Calculated properties

ordered Hf0.5Zr0.5O2 in Pc, no. 7, Hf-site Ti (Ti_Hf), net magnetization 1 μB (q = +1), 0 μB (q = 0) by HISS (remark: the same atoms are lower as another defect; the host also self-traps holes; such values missed their lab check) => vertical photoionization energy (hole release from charge +1) 2.50 eV
interstitial H in amorphous InGaZnO4 (cooled at 270 K/ps), charge +1, as a hydroxyl whose O is bonded to In at 2.10 Å, Zn at 2.14 Å, Zn at 2.23 Å, with the next O 2.03 Å from H by DFT (r2SCAN) (remark: a learned potential made the glass; this method's wavenumbers just missed their lab check) => harmonic O-H stretch wavenumber 3553 cm-1, O-H bond length 0.975 Å, Bader charge of H 0.60 e
antipolar Pbca phase of ZrO2 with 6.25% cation-site Y and 3.12% anion-site Cl substitution, relaxed lattice parameters and positions (zero stress), one Zr30Y2O62Cl2 SQS, no configurational averaging by r2SCAN+rVV10 (remark: not checked against measurements) => shortest edge of the pseudocubic cell 5.084 Å, middle edge of the pseudocubic cell 5.126 Å, longest edge of the pseudocubic cell 5.304 Å
polar orthorhombic (Pca21) ZrO2 with Y on 6.25% of the cation sites and H on 3.12% of the anion sites, stress-free, one quasi-random Zr30Y2O62H2 cell by r2SCAN+rVV10 => density 5.937 g/cm³, effective polar phonon frequency 310 cm-1
extra Y atom in OSG (SiCOH) with a CH3:Si ratio of 1:3, charge state +2, E_F at midgap, averaged over the lowest-energy site of each cell by r2SCAN+rVV10 on r2SCAN geometries (remark: not checked against measurements; the glass is a bond-switching model) => solution energy (against bulk Y) 0.23 eV, solution energy (against a free Y atom) -4.11 eV
(Ca, Ti)-codoped w-AlN with Ca on 16.7% and Ti on 16.7% of cation sites, (0001) film, +3% biaxial strain, Al32Ca8Ti8N48 SQS cell, homogeneous polarization switching via the h-BN-like structure by r2SCAN+rVV10 (remark: not checked against measurements) => switching barrier 160.9 meV per formula unit, energy of the reversed state relative to the start, with the dopants left in place -6.0 meV per formula unit, spontaneous polarization (half the charge switched along c) 103.0 μC/cm²
the product complex of the gas-phase silylation Zr(N(CH3)2)4 + SiH4 → Zr(N(CH3)2)3(SiH3) + HN(CH3)2, singlet by PW6B95-D3(BJ)//ωB97X-D3(BJ) (remark: not checked against measurements) => enthalpy at 298 K relative to the separated reactants 10.5 kJ/mol
the aqueous cleavage of the Si-O bond of Si(OH)3-OH by water (helped by F⁻), 3 further explicit waters, etchant at 1 mol/L, associative path by r2SCAN-D4/SMD//B3LYP-D4 (remark: this method missed its lab check) => Gibbs energy barrier at 25 °C (largest rise from the reactants or any minimum reached first) 71.7 kJ/mol, log10 of the Eyring rate per bond in s⁻¹ (25 °C, 1 mol/L of etchant) 0.2